First-principles data

At the r2SCAN+rVV10 level, the removal of one surface atom as InBr3(g) on initially clean amorphous InGaZnO₄ after adsorption of 7.7 HBr/nm² (periodic surface cell, 1.16 nm² in area) (remark: not checked against measurements; a rebuilt layer, which a real surface needn't reach; an upper bound; one patch of a glass that a learned potential made) shows a lowest-energy removal cost among the sites examined, any ligands taken off the surface of 2.67 eV.
At the PBEsol ΔSCF on HSE06 geometries level, an N atom (bonded to 3 Ga at 1.83 to 1.84 Å; 0.0 Å from the defect's centre; 1.0 Å into the GaN from the interface at the N face (000-1) of GaN) at an N dangling bond (backed by three Ga) (charge -1; 1.0 Å into the GaN from the interface at the N face (000-1) of GaN) in a stack of SiO₂ on polar-face GaN (remark: atoms' shifts narrowly missed their lab check; one small model of the interface) shows a N 1s binding energy shift referenced to the average in the interior of defect-free GaN of -1.93 eV, an initial-state component of the N 1s binding-energy shift, referenced to the average peak position inside the pristine GaN of -2.08 eV and a final-state shift ΔE_fin(N 1s) relative to the defect-free GaN interior mean of 0.15 eV.
According to r2SCAN+rVV10, adsorbed O₃ on an unsupported MoSe₂ monolayer (associative (non-dissociative) adsorption at 0.66 nm⁻²) (remark: the gap nearly closes, so it's sensitive to the cell and method) has a distortion energy of the surface on adsorption of 0.00 eV, a ΔE_def of the adsorbate of 0.02 eV, an interaction energy (E_int) of the distorted fragments, adsorbate and surface of -0.35 eV, a dispersion component of the adsorption energy from the nonlocal correlation functional of -0.14 eV, a ΔZPVE upon adsorption of 0.02 eV and a maximum harmonic frequency of the adsorbate of 1142 cm^-1.
According to RPBE, Y at the Σ9 (114)[1-10] symmetric tilt grain boundary in bcc Mo (one solute atom per 0.84 nm²) (remark: the same calculation in r2SCAN missed its lab check) has a segregation energy at the most stable site, relative to a substitutional site in bulk Mo (negative = favorable segregation) of -2.46 eV.
At the RPBE//rev-vdW-DF2 level, the elementary step SiH₂I₂(ads) → SiH₂I(ads) + I(ads) on PF₃-precovered (2.9 nm⁻²) δ-Ni₂Si(100) with Ni termination, indexed in the b < a < c setting (slab area 1.05 × 10⁻¹⁴ cm² per cell) (remark: not checked against measurements; the layer rearranges into a higher form than its reference, and a lower one may exist; a pose with a barely broken bond is lower; an adsorbate has partly split; an adsorbed state may be short-lived; it may split as it lands) shows an energy of reaction with all species adsorbed separately of -0.88 eV.
At the r2SCAN+rVV10//rev-vdW-DF2 level, Al(acac)(CH₃)₂* = Al(CH₃)₂* + acac* over Ru(101̄1) (acac: acetylacetonate) (remark: the same calculation in rev-vdW-DF2 missed its lab check; the path may rise further; only an estimate, as no saddle converged) shows an intrinsic activation energy of the surface step, from the adsorbed reactant of 1.80 eV and a TS energy vs. gas-phase reactant of -1.80 eV.
At the HSE06 on r2SCAN geometries level, an O atom (bonded to 2 In and 2 Zn; 3.15 Å from the defect) at an O vacancy (charge +2; the missing O was bonded to 4 Zn; nearest metals Zn at 2.0 Å, Zn at 2.1 Å, Zn at 2.1 Å, Zn at 2.3 Å and Ga at 3.3 Å) in non-crystalline In–Ga–Zn oxide with [In]:[Ga]:[Zn] = 5:1:6 (remark: such values missed their lab check; a learned potential made the glass) shows a C_Q(¹⁷O) of -1.88 MHz.
According to r2SCAN+rVV10, free-standing wz-ZnO(0001) (bulk space group P6_3mc, thickness of 10 cation layers) ((2×2) cell, OH⁻(ads) on the (+) face, H⁺(ads) on the (−) face, 2 of each per 36 Å²) (remark: not checked against measurements; rough) has an energy of an S = 1 state with respect to the S = 0 state of 2.4 eV.
At the r2SCAN+rVV10 level, a neutral Se atom on P's site in InP(001)-(2×2), H-covered (one H per dimer, 1.39 nm² cell) (remark: this method missed its lab check) shows a third-layer segregation energy relative to the ninth atomic layer (negative if favorable) of -0.26 eV, a fifth-layer segregation energy relative to the ninth atomic layer (negative if favorable) of -0.16 eV and a subsurface segregation energy from the ninth to the seventh atomic plane (negative if favourable) of -0.10 eV.
At the r²SCAN level, interstitial Os diffusion in NiSi₂ (space group Fm3̄m) shows a Q_Bader(Os), lowest-energy state of -1.88 e, a local magnetic moment on Os in the most stable configuration of 0 μ_B, a defect-induced volume change upon relaxation, lowest-energy state of 11.0 Å3, a minimum Os-Si distance in the ground state of 2.42 Å and a minimum Os-Ni distance in the ground state of 2.78 Å.
According to HSE06, a Mnᵢ center in GaAl₇N₈ (space group Cm) (alloy with an ordered atomic arrangement) has a minimum Mn–N interatomic distance in charge state -2 of 1.87 Å.
According to binary-encounter-Bethe (BEB) theory on G0W0 levels//ωB97X-D3(BJ), gaseous Si(NHtBu)2 (name: bis(tert-butylamido)silicon) (remark: not checked against measurements) has a total ionization cross section at an incident electron energy of 10 eV of 0.723 Å², a total ionization cross section at an incident electron energy of 12 eV of 1.85 Å², a total ionization cross section at an incident electron energy of 15 eV of 5.16 Å², a total ionization cross section at an incident electron energy of 20 eV of 12.5 Å², a total ionization cross section at an incident electron energy of 30 eV of 22.9 Å² and a total ionization cross section at an incident electron energy of 50 eV of 31.0 Å².
At the r2SCAN with semicore states level, a Ga atom (bonded to 5 O at 1.87 to 2.09 Å) (the lower in coupling of 2 such) in a-Ga₂O₃ (non-defective cell, melt-quench realization 6) (remark: such values missed their lab check; a learned potential made the glass) shows a ⁷¹Ga quadrupole coupling C_Q (eQV_zz/h) of -29.4 MHz.
At the r²SCAN level, a Zn atom (bonded to 4 O; 3.87 Å from the defect) at an O vacancy (charge 0; the missing O was bonded to 4 Zn; nearest metals Zn at 1.5 Å, Zn at 1.7 Å, Zn at 2.4 Å, Zn at 2.9 Å and Zn at 3.0 Å) in amorphous GaZnO_x (Ga/Zn = 1/5) (remark: such values missed their lab check; a learned potential made the glass; includes a lasting rearrangement of the glass) shows an electric quadrupole interaction constant C_Q(⁶⁷Zn) of -26.5 MHz and an electric-field-gradient (EFG) asymmetry η of 0.56.
At the r2SCAN+rVV10 level, the band of the bend of SiH bonded to three Si (2 modes per cell) at the reacting site after the step BH3(g) → BH2* + H* (at two neighbouring top atoms (bare Si and bare Si)) on otherwise H-covered Si(111) (1.2 nm² cell) (remark: the product may have lower forms) shows a mean harmonic wavenumber weighted by IR intensity of 630 cm^-1 and a harmonic frequency of the deuterated isotopologue (D replacing H) of 470 cm^-1.
According to HSE06 + one-dimensional multiphonon theory, a Vac_O-Ga_Hf pair in HfZrO₄ (space group Pc) (at an O site coordinated by 2 Hf and 1 Zr (mean distance 2.11 Å), magnetic moment 0 μB in charge state +1 and 1 μB in charge state 0, metastable configuration in charge state +1) (remark: one charge is never the lowest (negative U); from an extrapolated curve; near or past the s-wave limit, so it only shows fast capture; such values missed their lab check badly, and real capture can be far faster) has an electron capture cross-section σn at 300 K via direct multiphonon emission, defect charge q = +1 before capture of 1.7e-14 cm², an electron capture cross-section σn at 150 K via direct multiphonon emission, defect charge q = +1 before capture of 2.8e-14 cm², an electron capture cross-section σn at 450 K via direct multiphonon emission, defect charge q = +1 before capture of 1.4e-14 cm², a Cn (300 K, direct multiphonon capture, defect charge q = +1 before capture) of 1.5e-07 cm³/s and an Eσ for electron capture near 300 K, initial charge state q = +1 of -0.02 eV.
At the optB88-vdW//rev-vdW-DF2 level, the reaction Ni(tmeda)Cl2* → NiCl2* + tmeda* on Ni/Si-terminated NiSi(111) precovered with 5.2 CH3 per nm² (1.54 nm² cell, tmeda: tetramethylethylenediamine) (remark: the same calculation in rev-vdW-DF2 missed its lab check on clean surfaces' barriers; DFT didn't follow the whole path) shows an intrinsic activation energy of the surface step, from the adsorbed reactant of 0.92 eV and a TS energy vs. gas-phase reactant of 0.10 eV.
At the PBEsol level, the band of the skeletal bend at C bonded to O and Ru (mixed with the skeletal bend at Ru bonded to seven C and O; the 3rd highest in wavenumber of 3 such; one mode per cell) at the reacting site after the step O-H* + RuCpEt(CO)2 → O-Ru(C5H5)(CO)2* + C2H6 on α-cristobalite SiO2(101) with 4.9 single silanols per nm² (1.6 nm² cell) (remark: such values missed their lab check in r2SCAN+rVV10; the product may have lower forms) shows a harmonic frequency of 447 cm^-1.
According to HSE06 (relaxed in HSE06), hydrogen interstitial defect in amorphous In-Ga-Mg oxide of metal composition In:Ga:Mg = 1:1:1 (remark: a learned potential made the glass; not checked against measurements; the RPA puts such levels lower in energy; some of its traps are shallow in r2SCAN, and may ionise in a larger cell) has a site-to-site standard deviation of the +1/-1 thermodynamic transition level of 0.19 eV and a site-to-site standard deviation of the +1/-1 thermodynamic transition level, allowing any energy-lowering hop in each charge state of 0.18 eV.
At the HSE06 level, Al on Si's site with added H near the interface of nitrided SiO2 on the polar faces of 4H-SiC (4H-SiC (0001) Si-face/SiO₂ after nitridation, interface 1, 5.8 Å into the 4H-SiC) (remark: one site in one model; not checked against measurements) shows a ΔEb (positive if bound) with respect to H_i 4.9 Å deep in the 4H-SiC, EF = E_VBM(4H-SiC) of 0.65 eV, an Eb (positive = bound) vs. H_i at 4.9 Å depth in 4H-SiC, EF = (EV + EC)/2 of 4H-SiC of 1.16 eV and an Eb (positive = bound) vs. H_i at 4.9 Å depth in 4H-SiC, EF = E_CBM of 4H-SiC of -0.60 eV.
According to r²SCAN, Cd on Ga's site next to Si on Ga's site in wurtzite GaN (space group P63mc) (charge 0, C1 symmetry, local vibrational mode: the 3rd highest of 10 found about its light atoms, mainly a stretch of N-Si) (remark: the defect has a further local mode, which wasn't calculated; may lie within the host's longitudinal optical band) has a ²⁸Si→³⁰Si isotope shift of the harmonic frequency for the defect's Si atom of -3.8 cm^-1 and a ν_harm(¹⁵N) − ν_harm(¹⁴N) for substitution of one N at a distance of 1.78 Å from the defect Si of -13.6 cm^-1.
According to r2SCAN+rVV10 with HSE06 band edges, a P_S center in stibnite Sb₂S₃ (space group Pnma) (at the 4c position, 3 × Sb at ⟨d⟩ = 2.72 Å, Δμ = 0 for every species exchanged, relative to its elemental phase) (remark: not checked against measurements) has a defect formation enthalpy with the Fermi energy at midgap of 1.22 eV and a most stable charge state with the Fermi level at midgap of -1 e.
At the PBEsol on rescaled r2SCAN geometries level, decohesion at a (101̄0) layer of calcium atoms substituting for aluminum in AlN (space group P6₃mc) (wurtzite, 1.62 Ca atoms/nm² (1 per 4 primitive surface cells), charge-neutral supercell, cleaved across an interlayer spacing of 1.79 Å, both faces terminated by Al and N) (remark: not checked against measurements; may depend on the slab's thickness) shows a change in relaxed work of separation per Ca atom (bulk-to-surface segregation energy, negative if embrittling) of -3.17 eV, a change in relaxed work of separation ΔW_sep/W_sep,0 relative to the pure crystal of -17.4 % and a Griffith work of fracture after relaxation (both fracture surfaces together) of 3.87 J/m2.
According to optB86b-vdW on r2SCAN geometries, a Ni_Si center in TiSi (space group Pnma) (rich limits from the elemental reference phases or the onset of spontaneous vacancy formation, neglecting secondary compound phases) (remark: not checked against measurements) has a Ni impurity formation energy in the Ti-rich limit, referenced to bulk Ni of -0.73 eV and a Ni impurity formation energy in the Si-rich limit, referenced to bulk Ni of 0.82 eV.